First-principles data

Compound & Case & Functional & Remark & VBM of the upper half of the slab vs. vacuum [eV] & Conduction band minimum of the slab's upper half relative to vacuum [eV] \\
\hline
fluorinated α-Al$_{2}$O$_{3}$(0001) with 15.3×10¹⁴ bridging F/cm², after adsorbing 4.4×10¹⁴ HF/cm² & surface unit cell of 1.37 nm² & HSE06//r²SCAN+rVV10 & a rebuilt layer, which a real surface needn't reach & -9.92 & -1.77 \\
originally bare rutile-type GeO$_{2}$(110) slab with 3.7 O nm⁻² removed and 2 Br added in place of each & surface unit cell of 1.07 nm² & r²SCAN+rVV10 & a rebuilt layer, which a real surface needn't reach; sensitive to the slab's thickness; this coverage is unstable against its neighbours, or a lower structure was missed & -7.20 & -5.32 \\
Ge(111), with one H on each top Ge atom, after adsorbing 21.7 O per nm² & 1.25 nm² cell & HSE06//r²SCAN+rVV10 & a rebuilt layer, which a real surface needn't reach; r2SCAN+rVV10 missed its lab check on level shifts & -6.59 & -4.97 \\
S-exchanged, initially bare MgO(100) (0.7 O nm⁻² replaced) & surface unit cell of 1.41 nm² & HSE06//r²SCAN+rVV10 & - & -6.02 & -1.14 \\
rearranged form of fluorinated hexagonal La2O3(0001), with F & surface unit cell of 1.20 nm² & r²SCAN+rVV10 & - & -6.32 & -1.07 \\
(111)-oriented bixbyite In$_{2}$O$_{3}$ with 3.4 oxygen atoms per nm² of its clean surface exchanged for fluorine at 2 F per O & surface unit cell of 1.78 nm² & HSE06//r²SCAN+rVV10 & - & -8.25 & -5.43 \\
6.2 HF nm⁻² adsorbed on fluorinated anatase TiO$_{2}$(001) bearing 4.7 terminal F nm⁻² & surface unit cell of 1.28 nm² & r²SCAN+rVV10 & a rebuilt layer, which a real surface needn't reach & -8.16 & -5.59 \\
hydrogen-terminated diamond(100) (2×1), a single H on every dimer atom & surface unit cell of 1.01 nm² & r²SCAN+rVV10 & - & -4.39 & -0.44 \\